Computed values

Within r2SCAN, a vacancy on the bcc Mo(111) surface (bulk-truncated surface, enlarged supercell with 135 sites) (remark: not checked against measurements; this ideal face wouldn't be stable in equilibrium; uses lower magnetic states in which it wasn't relaxed) is found to have a formation energy referenced to the bulk of 0.47 eV.

Within RPBE on rescaled r2SCAN geometries, an unsupported nanowire of diameter 1.2 nm with its axis along [100], made of TaP (I4₁md) (24 atoms per unit cell, composition Ta₁₂P₁₂) (remark: functionals differ widely on its moments; another spin state competes) is found to have a N(EF) of 0.513 states/(eV atom).

Interstitial Ta in YAG (Y3Al5O12) (Ia-3d) was studied in DD-RSH-CAM (remark: a lower state may be missing; spin-orbit coupling matters here, and is left out; less sure for a partly filled d or f shell; the host's gap may be too wide; this method missed its lab check), where its (4+/3+) defect level above the top of the valence band equals 5.11 eV, its (4+/3+) defect level below the bottom of the conduction band equals 2.98 eV, its (3+/2+) defect level above the top of the valence band equals 5.70 eV, its (3+/2+) defect level below the bottom of the conduction band equals 2.39 eV, its (2+/+) defect level above the top of the valence band equals 6.34 eV and its (2+/+) defect level below the bottom of the conduction band equals 1.75 eV.

Sc-doped, O-deficient tetragonal ZrO₂ (P42/nmc) with Sc on 6.25% of cation sites and compensating vacancies on 1.56% of O sites (in-plane lattice fixed to the polar phase's (001) plane at -1% biaxial strain, most stable orientation of this phase, one Zr₃₀Sc₂O₆₃ special quasirandom structure) was studied in LDA (remark: the same calculation in r2SCAN+rVV10 missed its lab check), where its film energy relative to the polar orthorhombic phase (Pca2_1) film equals -8.3 meV per formula unit.